DFT results

Within PET-OMAD-S (machine-learned potential), AgZnGaS3 (space group Cm) (+1% biaxial strain in the (001) plane) is found to have a strain energy of 1.146 meV/atom and a mean biaxial stress (tension positive) of 0.894 GPa.

Within MACE-MPA-0 (machine-learned potential), MoCo2NiSi5 (space group Cm) (+1% uniaxial strain along [001], other dimensions held) is found to have a strain energy of 1.082 meV/atom and a uniaxial stress σ (positive in tension) of 2.528 GPa.

Cd6S2SeTe3 (space group P3m1) (-2.4% biaxial strain in the (10-10) plane, other dimensions held) was studied in DFT (PBEsol), where its strain energy equals 12.93 meV/atom and its mean biaxial stress (tension positive) equals -2.895 GPa.

Within SevenNet-l3i5 (machine-learned potential), EuCo4P3 (space group P4/mmm) (+2% biaxial strain in the (001) plane, other dimensions held) is found to have a strain energy of 9.852 meV/atom and a mean biaxial stress (tension positive) of 5.430 GPa.

Within DFT (r2SCAN), Ca2NiAu3Ga4 (space group P-4m2) (+1.2% biaxial strain in the (100) plane) (remark: doubtful) is found to have a strain energy of 2.040 meV/atom.

Sn2Ge3Se5 (space group Immm) (+1.5% biaxial strain in the (001) plane) was studied in PET-MAD-S 1.6 (machine-learned potential), where its strain energy equals 3.277 meV/atom and its mean biaxial stress (tension positive) equals 1.450 GPa.

Within DFT (PBEsol), ZrHf4Co (space group P4/mmm) (-2.4% uniaxial strain along [001]) (remark: doubtful) is found to have a strain energy of 3.069 meV/atom.

Within DFT (r2SCAN), Sr2ScTaO6 (space group P4/mmm) (+0.5% uniaxial strain along [001]) is found to have a strain energy of 0.215 meV/atom and a uniaxial stress σ (positive in tension) of 1.378 GPa.

Within DFT (r2SCAN), a two-dimensional structure of AgSbGa2S5 (+2% biaxial strain in its plane) (remark: doubtful) is found to have a strain energy of 4.216 meV/atom.

Within PET-MAD-S 1.6 (machine-learned potential), TaAsP (space group P2/c) (-0.8% uniaxial strain along [010]) is found to have a strain energy of 0.531 meV/atom and a uniaxial stress σ (positive in tension) of -1.257 GPa.

Within PET-OMat-S (machine-learned potential), NaAlSi (space group P4/nmm) (-1% biaxial strain in the (001) plane) is found to have a strain energy of 1.243 meV/atom and a mean biaxial stress (tension positive) of -0.967 GPa.

Within DFT (PBEsol), Rb2KAg3Sb2 (space group R-3m) (-2% biaxial strain in the (10-10) plane) is found to have a strain energy of 2.540 meV/atom and a mean biaxial stress (tension positive) of -0.629 GPa.

Mg2RhCuO6 (space group R3) (+1% uniaxial strain along [11-20]) was studied in DFT (r2SCAN), where its strain energy equals 0.577 meV/atom and its uniaxial stress σ (positive in tension) equals 1.975 GPa.

Sc3Sn3Si2 (space group P-62m) (+1.8% shear strain between [1-100] and [11-20]) was studied in PET-OMat-S (machine-learned potential), where its strain energy equals 0.574 meV/atom and its stress in shear equals 0.459 GPa.

Within DFT (r2SCAN), Ti2V2C3 (space group C2/m) (-2.25% biaxial strain in the (001) plane, other dimensions held) (remark: doubtful) is found to have a strain energy of 19.73 meV/atom.

Cd3Hg2SSe4 (space group R3m) (+2% uniaxial strain along [0001], other dimensions held) was studied in Stillinger-Weber (force field), where its strain energy equals 3.227 meV/atom and its uniaxial stress σ (positive in tension) equals 1.879 GPa.

Within DFT (PBEsol), Ba3Sc2Cr2As2O5 (space group I4/mmm) (-3% biaxial strain in the (100) plane, other dimensions held) (remark: doubtful: two programs disagree under PBEsol) is found to have a strain energy of 21.00 meV/atom.

Within PET-OMat-S (machine-learned potential), Mn2N (space group Pnnm) (+2% biaxial strain in the (001) plane, other dimensions held) is found to have a strain energy of 7.399 meV/atom and a mean biaxial stress (tension positive) of 5.025 GPa.

NiCO3 (space group R-3c) (+2% uniaxial strain along [1-100], other dimensions held) was studied in MACE-MPA-0 (machine-learned potential) (remark: not the ground state), where its strain energy equals 2.773 meV/atom and its uniaxial stress σ (positive in tension) equals 4.775 GPa.

Within MACE-MPA-0 (machine-learned potential), Ca2MnBiO6 (space group C2/m) (-2.4% uniaxial strain along [010], other dimensions held) is found to have a strain energy of 5.255 meV/atom and a uniaxial stress σ (positive in tension) of -5.505 GPa.

CaTi2O4 (space group Cmcm) (+1.5% shear strain between [100] and [001]) was studied in PET-OMat-S (machine-learned potential), where its strain energy equals 0.729 meV/atom and its stress in shear equals 1.391 GPa.

Within r²SCAN+SOC, 2H-strontium nickelate (+2.4% biaxial strain in the (11-20) plane, other dimensions held) is found to have a strain energy of 11.23 meV/atom and a mean biaxial stress (tension positive) of 5.972 GPa.

Mg3Pb4S3Se4 (space group R3m) (+1.12% shear strain between [11-20] and [0001]) was studied in DFT (PBEsol), where its strain energy equals 0.402 meV/atom and its stress in shear equals 0.487 GPa.

IrCo5Ni (space group Cmmm) (+2% biaxial strain in the (100) plane) was studied in DFT (r2SCAN) (remark: doubtful), where its strain energy equals 6.829 meV/atom and its mean biaxial stress (tension positive) equals 4.598 GPa.